DFT results

TaCoNiTi (F-43m) | DFT-LDA (remark: doubtful) | volume 13.1 Å³/atom